First-principles data

DFT (LDA) run on orthorhombic MnIrPtAu (Pmmm), on the lattice of TiIrPtAu finished: theoretical bandgap = 0.00 eV